First-principles data

1. HfMoSi in #62: DFT-r2SCAN Hf 5d orbital occupancy per atom 3.1, barycentre of the filled part of the Hf 5d band referenced to the Fermi energy -2.67 eV, Mo 4d orbital occupancy per atom 5.4, barycentre of the filled part of the Mo 4d band referenced to the Fermi energy -2.74 eV, Si 3p orbital occupancy per atom 2.9, barycentre of the filled part of the Si 3p band referenced to the Fermi energy -3.75 eV
2. LaYC4 in #12: DFT-r2SCAN La 5d orbital occupancy per atom 1.8, barycentre of the filled part of the La 5d band referenced to the Fermi energy -3.87 eV, La 4f orbital occupancy per atom 0.2, barycentre of the filled part of the La 4f band referenced to the Fermi energy -2.77 eV, Y 4d orbital occupancy per atom 1.7, barycentre of the filled part of the Y 4d band referenced to the Fermi energy -3.99 eV